Ba2SrTi3O9 in P4mm (+0.8% biaxial strain in the (001) plane) was studied in DFT (LDA), where its strain normal to the (001) plane equals -0.716 %.

Within DFT-PBE, paraelectric LiNbO3 in R-3c (at 4 GPa) is found to have a hole mass (harmonic mean over directions) of 1.796 m_e.